* Au1 Mn1 O3 (space group #11), neutral O-site vacancy (next to 1 Au and 2 Mn), 30-site supercell: r²SCAN (remark: not the ground state) total magnetization of the cell 24 μ_B, largest on-site spin moment 3.477 μ_B
* Na2 Ni1 O2 (space group #36), Ga dopant on a Ni site, site fraction 1/6: r²SCAN+rVV10 total magnetization of the cell 1 μ_B, largest on-site spin moment 0.502 μ_B
* ordered Ga₀.₃₇₅Al₀.₆₂₅P₀.₁₂₅As₀.₈₇₅ (space group #6), neutral As-site vacancy (site 7 of 7), 32-site supercell: HSE06 (remark: doubtful) total magnetization of the cell 0.500 μ_B, largest on-site spin moment 0.048 μ_B
* Au1 Cl3 Fr1 (space group #139), Zn dopant on an Au site (4-fold site), site fraction 1/8: HSEsol (remark: doubtful) total magnetization of the cell 1 μ_B
* Pt1 S1 (space group #84), B dopant on a Pt site (site 1 of 3), site fraction 1/16: r²SCAN+rVV10 total magnetization of the cell 1 μ_B, largest on-site spin moment 0.402 μ_B
* ordered Sb₂S₀.₅Te₂.₅, neutral Sb-site vacancy (site 3 of 4) in a sheet, 20-site supercell: TASK (remark: doubtful: the moment doesn't fit the electron count, so bands are partly filled on this k-mesh) total magnetization of the cell 1.222 μ_B, largest on-site spin moment 0.198 μ_B
* Ag1 Al3 Ti2 (space group #166), Si dopant on an Al site, site fraction 1/12: LDA (remark: doubtful) total magnetization of the cell 0.001 μ_B
* Cl3 Cu3 H6 O6 Y1 (space group #164), Se dopant on a Cl site (14-fold site), site fraction 1/6: r²SCAN (remark: not the ground state; doubtful: the cells may be in different spin or electronic states, so their differences needn't come from the stated change) total magnetization of the cell 7 μ_B
* scheelite-type LuVO4 (space group I41/a), Sr substituting for Lu, 1 in 4: GGA-PBEsol total magnetization of the cell 0.977 μ_B, largest on-site spin moment 0.108 μ_B
* Al3 As4 Ga4 P3 (space group #8), neutral H at an interstitial site, 28-site supercell: GGA-PBEsol (remark: doubtful) total magnetization of the cell 0.106 μ_B, largest on-site spin moment 0.006 μ_B
* Ga8PAs4Sb3 (space group R3m), neutral Ga vacancy (site 7 of 8), 48-atom cell: r²SCAN+D3(BJ) (remark: doubtful) total magnetization of the cell 1 μ_B
* O5 Ta2 (space group #65), Mo dopant on a Ta site, doped with 25% molybdenum: LDA total magnetization of the cell 0.920 μ_B, largest on-site spin moment 0.660 μ_B